Calculated properties

With r²SCAN+rVV10, we obtain for TlOBr [R-3m] (orbitals: Br O Tl) a Tl p-projected share of the highest occupied states of the isolated monolayer of 0.0 %, a relative Br-s weight at the conduction band edge of the isolated layer of 2 %, a proportion of bromine p states at the bottom of the conduction band of a free-standing single layer of 46 %, a relative O-s weight at the conduction band edge of the isolated layer of 6 %, a proportion of oxygen p states at the bottom of the conduction band of a free-standing single layer of 5 % and a relative Tl-s weight at the conduction band edge of the isolated layer of 40 %.